DFT results

CaB$_{4}$O$_{6}$F$_{2}$ (space group #2) was studied in DFT-r2SCAN, where its rms displacement at 298 K (O, a) equals 0.079 Å, its rms displacement at 298 K (O, b) equals 0.073 Å, its rms displacement at 298 K (O, c) equals 0.164 Å, its rms displacement at 298 K (F, a) equals 0.171 Å, its rms displacement at 298 K (F, b) equals 0.157 Å and its rms displacement at 298 K (F, c) equals 0.112 Å.
Within DFT-r2SCAN, FeAsP (space group #14) is found to have a rms displacement at 298 K (Fe, a) of 0.050 Å, a rms displacement at 298 K (Fe, b) of 0.051 Å, a rms displacement at 298 K (Fe, c) of 0.051 Å, a rms displacement at 298 K (As, a) of 0.061 Å, a rms displacement at 298 K (As, b) of 0.055 Å and a rms displacement at 298 K (As, c) of 0.054 Å.